- W(100) without adsorbates, one impact of a neutral 15 eV He atom, θ = 0° from the surface normal, impact parameters b_1 = 1.29 Å and b_2 = 1.64 Å (both top-layer W), T_slab = 0 K, depth = 0 at the topmost host atom, negative above: r2SCAN molecular dynamics (remark: one trajectory, not a mean) distance from the projectile to its nearest atom (at 17.3 fs) 1.34 Å, distance from the projectile to its nearest atom (at 23.1 fs) 1.27 Å, distance from the projectile to its nearest atom (at 32.9 fs) 1.19 Å, distance from the projectile to its nearest atom (at 42 fs) 1.49 Å, distance from the projectile to its nearest atom (at 51 fs) 2.59 Å, distance from the projectile to its nearest atom (at 59.3 fs) 3.81 Å